Computed values

Compound	Symmetry	System	Method	DOS within ~0.2 eV of E$_F$ [states/eV per atom]
Ru$_4$MoHf$_5$(101)	P4/mmm	film 9.5 angstroms in thickness	r²SCAN+SOC	0.544